First-principles data

Ruddlesden–Popper Cs₂PbI₂Cl₂
functional: DFT (r2SCAN)
mass density: 4.25 g/cm³
energy relative to the most stable decomposition products: -13 meV per atom

ZnCo₂S₄ in Pmn2₁
functional: r2SCAN+rVV10
mass density: 3.88 g/cm³
energy relative to the most stable decomposition products: 286 meV per atom
cohesive energy E_c: 3.80 eV atom⁻¹
DOS at E_F: 0.49 per eV per atom

Fr3Sb2Cl9 in R3m
functional: r2SCAN+rVV10
mass density: 4.51 g/cm³
energy relative to the most stable decomposition products: 11 meV per atom

CsFeF₄ in P4/mmm
functional: DFT (PBE)
mass density: 4.12 g/cm³
energy relative to the most stable decomposition products: -4 meV per atom
cohesive energy E_c: 4.17 eV atom⁻¹